First-principles data

[SevenNet-0 (machine-learned potential)] Sc₂Sn₃N₄ (P-3m1) (remark: without LO-TO splitting): maximum zone-center phonon frequency (no LO-TO splitting) = 546 cm-1
[PET-OMat-S (machine-learned potential)] La₂Ta₂C₃ (C2/m) (remark: without LO-TO splitting): maximum zone-center phonon frequency (no LO-TO splitting) = 635 cm-1
[WC] Sc₂PdAg (Fm-3m) (remark: without LO-TO splitting): maximum zone-center phonon frequency (no LO-TO splitting) = 230 cm-1
[GGA-PBEsol] LiTaOsSn (F-43m) (remark: without LO-TO splitting): maximum zone-center phonon frequency (no LO-TO splitting) = 422 cm-1
[PET-MAD-S 1.6 (machine-learned potential)] NaIn₃ (Pm-3m) (remark: without LO-TO splitting): maximum zone-center phonon frequency (no LO-TO splitting) = 185 cm-1
[GGA-PBEsol] Rb₂KNF₆ (Fm-3m) (remark: without LO-TO splitting): maximum zone-center phonon frequency (no LO-TO splitting) = 482 cm-1
[r²SCAN] Hg₂Mg₅S₇ (I-4m2) (remark: without LO-TO splitting): maximum zone-center phonon frequency (no LO-TO splitting) = 407 cm-1
[PET-OMat-S (machine-learned potential)] Ta2CoAl4 (Cm) (remark: without LO-TO splitting): maximum zone-center phonon frequency (no LO-TO splitting) = 355 cm-1